Al(100) surface carrying 6.3 adsorbed fluorine atoms per nm², with no termination before adsorption, surface unit cell of 1.27 nm² | r2SCAN+rVV10 (remark: a rebuilt layer, which a real surface needn't reach; from a provisional projection) | mean ICOHP per F–Al bond, added F with 2 Al neighbours: -4.92 eV | mean F-Al bond order (ICOBI) for added F bonded to 2 Al: 0.37
initially bare amorphous Al2O3, after replacing 0.9 O per nm² by 2 F each, 1.11 nm² cell | r2SCAN+rVV10 (remark: a rebuilt layer, which a real surface needn't reach; from a provisional projection; one patch of a glass that a learned potential made; the slab may be too thin) | mean ICOHP per F–Al bond, added F with 2 Al neighbours: -4.94 eV | mean F-Al bond order (ICOBI) for added F bonded to 2 Al: 0.37